DFT results

Ru substituting for Si at the (101) twin boundary in MnP-type NiSi, 0.99 solute atoms per nm²
functional: r²SCAN
remark: a lower structure may exist
minimum Ru-Si internuclear distance: 2.41 Å
minimum Ru-Ni internuclear distance: 2.66 Å
Bader charge of the Ru solute: -0.38 e
change in grain boundary normal expansion with respect to the clean boundary: 0.02 Å

Ru substituting for Si at the (131) twin boundary in C54 TiSi2, 1.37 solute atoms per nm², with a the shortest axis and c the longest
functional: r²SCAN
minimum Ru-Si internuclear distance: 2.41 Å
minimum Ru-Ti internuclear distance: 2.53 Å
Bader charge of the Ru solute: -1.04 e
change in grain boundary normal expansion with respect to the clean boundary: -0.02 Å